DFT results

| compound | space group | method | remark | result |
|---|---|---|---|---|
| GdAt₂Br | No. 12 | HSE | - | computed direct band gap 3.16 eV; computed band gap including spin-orbit coupling 2.49 eV |
| CaNb2O6 | P-31m | HSE | - | computed direct band gap 5.17 eV; computed band gap including spin-orbit coupling 5.17 eV |
| α-mercurous molybdate | - | HSE | - | computed direct band gap 2.57 eV; computed band gap including spin-orbit coupling 2.46 eV; computed lowest direct bandgap including spin-orbit interaction 2.55 eV |
| Ba₃Si₂ | No. 96 | HSE | - | computed direct band gap 0.77 eV; computed band gap including spin-orbit coupling 0.72 eV |
| CsCdAuTe₂ | No. 67 | HSE | - | computed direct band gap 2.73 eV; computed band gap including spin-orbit coupling 2.36 eV; computed lowest direct bandgap including spin-orbit interaction 2.55 eV |
| BaAg₂OsCl₈ | No. 2 | HSE | - | computed direct band gap 1.57 eV |
| Ba₆RhN₂Cl₃ | No. 12 | HSE | - | computed direct band gap 1.94 eV; computed band gap including spin-orbit coupling 1.87 eV |
| YAgMnCl₆ | No. 163 | HSE | - | computed direct band gap 4.58 eV |
| C11H9Cl2NO6 | P-1 | HSE | - | computed direct band gap 2.31 eV; computed band gap including spin-orbit coupling 2.29 eV |
| AgAuAl2Te4 | I-4 | HSE | - | computed direct band gap 1.61 eV; computed band gap including spin-orbit coupling 1.42 eV; computed lowest direct bandgap including spin-orbit interaction 1.42 eV |
| Sr3Fe2O8 | R-3m | HSE | - | computed direct band gap 1.81 eV |
| FrSm(SeO₄)₂ | No. 147 | HSE | 4f levels left out | computed direct band gap 6.14 eV; computed band gap including spin-orbit coupling 6.08 eV; computed lowest direct bandgap including spin-orbit interaction 6.08 eV |
| NaPbErCl₆ | No. 163 | r2SCAN+rVV10 | 4f levels left out | computed direct band gap 4.58 eV |
| NaIn(AsO₄)F | No. 15 | HSE | - | computed direct band gap 4.73 eV; computed band gap including spin-orbit coupling 4.70 eV |
| PbMnBr6 | P-31m | r2SCAN+U+rVV10 | - | computed direct band gap 0.32 eV; computed band gap including spin-orbit coupling 0.16 eV |
| Ag₅O₂(PO₄)₂ | No. 2 | HSE | - | computed direct band gap 1.52 eV |